We ran r²SCAN ΔSCF on a Ga atom (neighbours O at 1.82, 1.84 and 1.87 Å; H at 1.53 Å; nearest metal Ga at 3.05 Å; 1.53 Å from the defect) at an O vacancy holding one H (charge -1; as H on metal; the missing O was bonded to 3 Ga; nearest metals Ga at 1.9 Å, Ga at 1.9 Å, Ga at 2.0 Å, Ga at 2.6 Å and Ga at 3.2 Å) in Ga2O3 with an amorphous structure (remark: not checked against measurements; a learned potential made the glass; metals trap two of the electrons; without the cell's charged background, about 0.2 eV higher per unit of positive charge) and found that its Ga 2p core-level binding energy shift relative to the Ga average in the defect-free film is 0.02 eV.
We ran LAK ΔSCF on r²SCAN geometries on a Ga atom (with a share of the trapped electrons; neighbours O at 1.86, 1.86 and 1.91 Å; nearest metal Ga at 2.40 Å; 1.43 Å from the defect) at an O vacancy (charge 0; the missing O was bonded to 3 Ga; nearest metals Ga at 1.4 Å, Ga at 1.6 Å, Ga at 2.6 Å, Ga at 3.3 Å and Ga at 3.3 Å) in amorphous Ga-Zn-O with Ga:Zn = 5:1 (remark: not checked against measurements; a learned potential made the glass; includes a lasting rearrangement of the glass) and found that its Ga 2p core-level binding energy shift relative to the Ga average in the defect-free film is -0.26 eV.
When a Ga atom (neighbours O at 1.91, 1.91, 1.99, 2.06 and 2.12 Å; H at 1.88 Å; nearest metal Zn at 2.86 Å; 1.88 Å from the defect) at interstitial H (charge -1; as H on metal; nearest metals In at 1.9 Å, Ga at 1.9 Å, Zn at 2.0 Å, Ga at 3.1 Å and Ga at 3.3 Å) in a-InGaZnO (In:Ga:Zn = 1:3:2) is calculated with HSE06 ΔSCF on r²SCAN geometries (remark: not checked against measurements; a learned potential made the glass; usually not the lowest form at this charge; without the cell's charged background, about 0.2 eV higher per unit of positive charge), the Ga 2p core-level binding energy shift relative to the Ga average in the defect-free film is -0.29 eV.
When a Ga atom (neighbours O at 1.88, 1.96, 1.97 and 1.98 Å; H at 1.66 Å; nearest metal Zn at 2.91 Å; 1.66 Å from the defect) at an O vacancy holding one H (charge +1; as H on metal; the missing O was bonded to 1 In, 2 Ga and 1 Zn; nearest metals Ga at 2.0 Å, Zn at 2.1 Å, In at 2.3 Å, Ga at 2.4 Å and Ga at 3.4 Å) in amorphous In-Ga-Zn oxide (In:Ga:Zn = 2:3:1) is calculated with r²SCAN ΔSCF (remark: not checked against measurements; a learned potential made the glass; includes a lasting rearrangement of the glass; without the cell's charged background, about 0.2 eV higher per unit of positive charge), the Ga 2p core-level binding energy shift relative to the Ga average in the defect-free film is 0.11 eV.
When a Ga atom (bonded to 4 O at 1.85 to 1.93 Å; 2.4 Å from the defect's centre; 1.2 Å into the amorphous In3GaZn2O8 from the interface) at an O vacancy (charge 0; 0.6 Å into the amorphous In3GaZn2O8 from the interface) in a stack of amorphous Al2O3 on amorphous In3GaZn2O8 is calculated with r²SCAN ΔSCF on HSE06 geometries (remark: atoms' shifts narrowly missed their lab check; one small model of the interface), the Ga 2p core-level shift relative to the same atom in the defect-free structure is 0.04 eV.
When Ga on Si's site next to a vacancy of C in 4H-SiC in P63mc (4H polytype, charge -1, on the C site with 4 Si at 1.89 Å and the Si site with 4 C at 1.89 to 1.90 Å, atom: Ga with 3 C at 1.99 to 2.08 Å, part of the defect) is calculated with r²SCAN ΔSCF (remark: such values missed their lab check, which had only other elements), the Ga 2p core-level shift with respect to Ga_Si in the -1 charge state is 0.21 eV, the initial-state component of the Ga 2p XPS chemical shift, referenced to gallium substituting for silicon in the -1 charge state is 0.45 eV and the final-state contribution to the Ga 2p core-level shift relative to Ga on the Si site in charge state -1 is -0.24 eV.
When a Ga atom (neighbours O at 1.82, 1.86 and 1.92 Å; H at 1.57 Å; nearest metal Ga at 3.06 Å; 1.57 Å from the defect) at an O vacancy holding one H (charge -1; as H on metal; the missing O was bonded to 1 In and 2 Ga; nearest metals Ga at 1.8 Å, In at 2.1 Å, Ga at 2.4 Å, In at 3.0 Å and Ga at 3.6 Å) in amorphous In-Ga-O with In:Ga = 1:2 is calculated with HSE06 ΔSCF on r²SCAN geometries (remark: not checked against measurements; a learned potential made the glass; it may ionize in a larger cell; metals trap two of the electrons, and in HSE06 such forms are almost never as stable as charge +1; without the cell's charged background, about 0.2 eV higher per unit of positive charge), the Ga 2p core-level binding energy shift relative to the Ga average in the defect-free film is -0.23 eV.
When a Ga atom (neighbours O at 1.85, 1.86, 2.04 and 2.12 Å; H at 1.67 Å; nearest metal Ga at 3.10 Å; 1.67 Å from the defect) at an O vacancy holding two H (charge +2; as one H on metal and a hydroxyl; the missing O was bonded to 2 In and 2 Ga; nearest metals Ga at 2.0 Å, In at 2.3 Å, Ga at 2.3 Å, In at 3.0 Å and In at 3.3 Å) in amorphous In-Ga oxide (In:Ga = 1:1) is calculated with r²SCAN ΔSCF (remark: not checked against measurements; a learned potential made the glass; without the cell's charged background, about 0.2 eV higher per unit of positive charge), the Ga 2p core-level binding energy shift relative to the Ga average in the defect-free film is 0.14 eV.